Na5Nd4Si4O16F (I-4), Mg on Na's site, site 8g at 0.09 0.39 0.48 | r2SCAN with HSE06 band edges (remark: further charges may be stable) | number of unpaired electrons in the +1 charge state: 0.00 | number of unpaired electrons in the 0 charge state: 1
Mg0.938Cu0.062O (Fm-3m), random alloy | r2SCAN | mean first-shell distance R for Mg–O pairs: 2.10 Å | mean first-shell distance R for Cu–O pairs: 2.12 Å
EuAu2Si2 (I4/mmm, tetragonal), (001) surface, terminated by half a layer of Au, with Si beneath | r2SCAN | γ_surf: 1.27 J m⁻²
SrGe2P2 (P42mc), Sr vacancy, site 2a at 0 0 0, in the growth that favours it most | r2SCAN with HSE06 band edges | defect formation energy E^f for a mid-gap Fermi level: 0.58 eV
reidite-type HfSiO4, (110) surface, terminated by 2 O, with HfSi beneath, from the bulk band edges | HSE06 | IP: 8.72 eV
Bi25VO40 (C2, monoclinic), vacant oxygen site, 4c lattice site at (0.14, 0.89, 0.99) in reduced coordinates | DD-RSH-CAM (remark: further charges may be stable) | (+2/0) level relative to the valence band maximum: 3.15 eV | (+2/0) level's depth below the conduction band minimum: 0.41 eV
Hf3P2 (Pnma, orthorhombic) | r2SCAN | computed band-gap energy (incl. SOC): 0.00 eV
B1 MgO, lithium–hydrogen defect pair (Li_{Mg}–H_{i}) | HSE06 | (0/-2) level relative to the valence band maximum: 5.61 eV | (0/-2) level's depth below the conduction band minimum: 0.93 eV
CuHgSeBr (Pmma, orthorhombic), interstitial hydrogen atom | r2SCAN+rVV10 with HSE06 band edges | ZPL (h⁺ capture at q = -1): 1.26 eV | relaxation energy for hole capture in charge state -1: 0.22 eV | ⟨ħω⟩ (h⁺ capture, initial q = -1): 21 meV | Huang–Rhys factor (lower bound) for hole capture in the -1 charge state: 10.4 | ΔE_b (classical, nonradiative hole capture, q = -1): 1.21 eV | PL peak position for radiative hole capture by the -1 charge state: 1.04 eV
Ba2NdSbO6 (R-3, rhombohedral), potassium-for-barium substitution | r2SCAN with HSE06 band edges | emission FWHM at room temperature for electron capture in charge state 0: 0.69 eV
MgHf2O5 (Cmcm, orthorhombic), vacant magnesium site, at the chemical potential limit most favorable to the defect | r2SCAN with HSE06 band edges | defect formation energy E^f for a mid-gap Fermi level: 1.24 eV
MoSeS (P-3m1, trigonal) | r2SCAN+rVV10 with HSE06 band edges | p-type pinning energy E_pin(p) − E_VBM: -1.22 eV | n-type doping limit below the CBM: -1.00 eV
BaRh2Ge4S6 (Pbca, orthorhombic), vacant sulfur site, 8c lattice site at (0.0, 0.55, 0.0) in reduced coordinates | r2SCAN with HSE06 band edges | (+2/+1) level relative to the valence band maximum: 0.60 eV | (+2/+1) level's depth below the conduction band minimum: 1.46 eV | (+1/0) level relative to the valence band maximum: 0.70 eV | (+1/0) level's depth below the conduction band minimum: 1.36 eV | (0/-2) level relative to the valence band maximum: 1.54 eV | (0/-2) level's depth below the conduction band minimum: 0.52 eV
ordered BeSiAs1.5P0.5 (C2, monoclinic), self-trapped hole polaron | r2SCAN (remark: no self-trapped carrier was found) | self-trapping energy: 0.00 eV
Ti2NbP (Cmcm, orthorhombic), (001) surface, terminated by half a layer of Ti, with Ti beneath and, on the other side, terminated by half a layer of Ti, with NbP beneath | r2SCAN | average surface energy of the two slab faces: 2.67 J m⁻² | directionally averaged mean tensile surface stress f: 1.8 N/m
CuVO(SeO3)2 (P2_1/c, monoclinic) | r2SCAN+rVV10 | layer thickness between outermost atomic planes: 5.79 Å | centre-to-centre layer separation in the crystal: 7.72 Å | closest interlayer contact distance: 2.86 Å
CaGa2Se4 (Fddd, orthorhombic), antisite gallium on the selenium sublattice, 32h site at (0.0, 0.09, 0.25), under the most favorable growth conditions for the defect | r2SCAN with HSE06 band edges (remark: further charges may be stable) | formation energy at the VBM for charge state +3: 0.48 eV | formation energy at the VBM for charge state +2: 0.83 eV | formation energy at the VBM for charge state +1: 2.00 eV | formation energy at the VBM for charge state 0: 3.75 eV | formation energy at the VBM for charge state -1: 5.33 eV | formation energy at the VBM for charge state -2: 7.50 eV
wurtzite GaN (P63mc), Si on Ga's site next to Sn on Ga's site | r2SCAN | binding energy of the complex (energy cost of separating the pair) for (Si_{Ga}-Sn_{Ga})^•• formed from Si_{Ga}^• + Sn_{Ga}^•: -0.42 eV
HgS1−xTex (x = 0.262) (P3_221, trigonal), random solid solution | HSE06 | computed bandgap: 1.71 eV
A-type Dy2O3, carbon-for-oxygen substitution, Wyck. 1a, frac. coords. 0 0 0 | r2SCAN with HSE06 band edges (remark: further charges may be stable) | emission FWHM at room temperature for electron capture in charge state 0: 0.54 eV
TaRuPd2 (P4/mmm, tetragonal), (111) surface, TaRuPd2-terminated, with TaRuPd2 beneath | r2SCAN | change in distance of the outermost Pd atoms from the slab midplane on relaxation: 0.04 Å | change in distance of the outermost Ta atoms from the slab midplane on relaxation: -0.20 Å | change in distance of the outermost Ru atoms from the slab midplane on relaxation: -0.06 Å
Rb2NbF6 (P-3m1, trigonal), (10-10) surface, RbF-terminated, with 2 F beneath, from the bulk band edges | HSE06 | IP: 3.44 eV
Cu2MgO4 (I4_1/a, tetragonal), antisite magnesium on the copper sublattice | r2SCAN with HSE06 band edges | (+1/-1) level relative to the valence band maximum: 1.15 eV | (+1/-1) level's depth below the conduction band minimum: 0.97 eV
NiRuF6 (R-3, rhombohedral), (01-12) surface, terminated by half a layer of F, with 2 F, NiRu, 2 F, 2 F and 2 F beneath, from the bulk band edges | HSE06 | electron affinity (EA): 6.41 eV